Calculated properties

MgZnPtO4(110) surface (Imma) / r2SCAN / surface energy γ: 1.68 J m-2
AcNiRu (Imma) / r2SCAN / bulk elastic modulus: 116 GPa
Fe8SnSe18 (Pnnm) / r²SCAN+rVV10 / E_f: -0.28 eV per atom
B5C2N5 (Pmma) / r2SCAN / ρ_calc: 2.16 g cm⁻³ / E_hull (compound itself excluded from the hull): 62 meV/atom / cohesive energy: 6.93 eV per atom
GdAgHg2Cd12S16 (I-42m) / r²SCAN+rVV10 / ρ_calc: 5.18 g cm⁻³ / E_hull (compound itself excluded from the hull): 56 meV/atom / cohesive energy: 3.06 eV per atom
HfZr3Ti5 (P-6m2) / r2SCAN / net magnetic moment μ: 0.03 μ_B/atom
SrGa2(SeO3)4 (P-1) / r2SCAN / elastic shear modulus: 34 GPa / modulus of elasticity in tension: 86 GPa
Li4Sr3CaGa2Al2N8 (P-1) / r2SCAN / average volume per atom: 12.6 A^3/atom
RbLa3Hf4Ta2Te2O24 (P-3) / r2SCAN / E_f: -3.02 eV per atom
Zr2InCBi (P-3m1) / r²SCAN+rVV10 / ρ_calc: 8.06 g cm⁻³ / E_hull (compound itself excluded from the hull): 30 meV/atom / cohesive energy: 5.64 eV per atom / DOS at the Fermi level: 0.36 per eV per atom
PtSn4 (Ccce) / r2SCAN / bulk elastic modulus: 70 GPa
Y6NiGa3Ge2 (P21/m) / r2SCAN / elastic shear modulus: 49 GPa / modulus of elasticity in tension: 121 GPa